DFT results

| Formula | Symmetry | Case | Method | Remark | Formation energy with Fermi level at valence band top (charge +1) [eV] | Formation energy with Fermi level at valence band top (charge 0) [eV] | Formation energy with Fermi level at valence band top (charge -2) [eV] |
|---|---|---|---|---|---|---|---|
| Mg2P2Se6 | R-3, #148 | point defect Vac_Mg, growth conditions most conducive to defect formation | r2SCAN+rVV10 with HSE06 band edges | further charges may be stable | 1.35 | 1.63 | 3.35 |